| formula | space group | functional | remark | highest Γ-point phonon frequency [1/cm] |
|---|---|---|---|---|
| F8 In1 Pd2 | C2/m | r²SCAN+rVV10 | has imaginary modes; without LO-TO splitting | 602 |
| Co1 In1 La2 O6 | P2_1/c | r²SCAN+U | without LO-TO splitting | 669 |